First-principles data

unsupported (111) nanosheet comprising 10 cationic layers of orthorhombic Pca21-Hf₀.₅Zr₀.₅O₂, P ∥ c, alternating Hf/Zr planes, 4 H₂O(ads) per face and 1 H⁺ moved (P+ face → P− face) per 45 Å² by r2SCAN+rVV10 (remark: not checked against measurements) → mean bond length of OH bound to 2 cations (at the polarization's positive face) 2.25 Å, mean Bader charge of OH bound to 2 cations (at the polarization's positive face) -0.70 e, mean bond length of OH bound to 3 cations (at the polarization's positive face) 2.29 Å, mean Bader charge of OH bound to 3 cations (at the polarization's positive face) -0.69 e, mean bond length of H2O bound to 1 cation (at the polarization's positive face) 2.38 Å, mean Bader charge of H2O bound to 1 cation (at the polarization's positive face) 0.00 e